DFT results

bare Pt(111) substrate, ordered monolayer of the carboxylic acid C12H25NO2 (R-COOH → RCOO* + ½ H2, R = 11-aminoundecyl), coverage 3.75 molecules nm⁻², 1 per surface cell by rev-vdW-DF2 (remark: this kind of calculation missed its lab check) => adlayer thickness from the outermost atom of the uncoated surface to that of the adsorbates, disregarding hydrogen 12.8 Å
pristine (-111) facet of monoclinic-phase ZrO2, ordered monolayer of the alcohol C10H5F17O (R-OH → RO* + H*, R = 1H,1H,2H,2H-perfluorodecyl, H* on a surface anion), coverage 2.25 molecules nm⁻², 1 per surface cell by rev-vdW-DF2 (remark: this kind of calculation missed its lab check) => adlayer thickness from the outermost atom of the uncoated surface to that of the adsorbates, disregarding hydrogen 9.3 Å
bare α-Al2O3(1-102) slab, ordered monolayer of the phosphonic acid C18H39O3P (R-PO(OH)2 → RPO3H* + H*, R = octadecyl, H* on a surface anion), coverage 2.74 molecules nm⁻², 2 per surface cell by rev-vdW-DF2 (remark: this kind of calculation missed its lab check; protons moved, so the layer isn't quite the equation's product) => adlayer thickness from the outermost atom of the uncoated surface to that of the adsorbates, disregarding hydrogen 14.2 Å
bare Au(111) substrate, ordered monolayer of the phosphonic acid C18H39O3P (R-PO(OH)2 → RPO3* + H2, R = octadecyl), coverage 3.43 molecules nm⁻², 1 per surface cell by rev-vdW-DF2 (remark: this kind of calculation missed its lab check; without the herringbone reconstruction) => adlayer thickness from the outermost atom of the uncoated surface to that of the adsorbates, disregarding hydrogen 18.0 Å
bare hexagonal La2O3(0001), ordered monolayer of the sulfonic acid C8H18O3S (R-SO3H → RSO3* + H*, R = octyl, H* on a surface anion), 4.99 molecules per nm², 2 per cell by rev-vdW-DF2 (remark: this kind of calculation missed its lab check; includes a rearrangement of the surface) => adlayer thickness from the outermost atom of the uncoated surface to that of the adsorbates, disregarding hydrogen 12.7 Å
bare Ag(111) substrate, ordered monolayer of the alkyne C12H5F17 (R-C≡CH → RCC* + ½ H2, R = 1H,1H,2H,2H-perfluorodecyl), coverage 3.47 molecules nm⁻², 1 per surface cell by rev-vdW-DF2 (remark: this kind of calculation missed its lab check) => adlayer thickness from the outermost atom of the uncoated surface to that of the adsorbates, disregarding hydrogen 13.8 Å
bare tetragonal SrTiO3(001), SrO-ended, ordered monolayer of the sulfonic acid C18H38O3S (R-SO3H → RSO3* + H*, R = octadecyl, H* on a surface anion), coverage 3.3 molecules nm⁻², 1 per surface cell by rev-vdW-DF2 (remark: this kind of calculation missed its lab check) => adlayer thickness from the outermost atom of the uncoated surface to that of the adsorbates, disregarding hydrogen 16.3 Å
bare Pd(111) substrate, ordered monolayer of the thiol C8H18S (R-SH → RS* + ½ H2, R = octyl), coverage 4.36 molecules nm⁻², 2 per surface cell by rev-vdW-DF2 (remark: this kind of calculation missed its lab check; r2SCAN+rVV10's magnetism here may be an artefact) => adlayer thickness from the outermost atom of the uncoated surface to that of the adsorbates, disregarding hydrogen 9.8 Å